{"compound": "α-cristobalite SiO2(101) with 4.9 single silanols per nm²", "system": "C atom (in C12H34N4Zr; bonded to 3 H and C; C-C 1.53 Å; one of 3 alike) of reacted Zr(NEtMe)4 (turned into C12H34N4Zr (with H2 from the slab, on O)), coverage 0.61 per nm²", "method": "r²SCAN+rVV10", "remark": "other products may be lower", "bond length C-H [Å]": 1.09, "height above the adsorbate-free surface's top heavy atom [Å]": 5.0}
{"compound": "InGaZnO4", "space_group": "P2/m", "system": "Mg on Zn's site next to a vacancy of O, with its cations ordered, on the O site with 3 In + 1 Zn neighbours at a mean 2.12 Å, net spin 1 μB at charge +1 and 0 μB at charge 0, in a metastable form at charge 0", "method": "hybrid DFT (HSE06)", "remark": "one charge is never the lowest (negative U); the pair isn't bound at some charges", "transition level above valence band (+1/0) [eV]": 2.56, "transition level below conduction band (+1/0) [eV]": 0.46}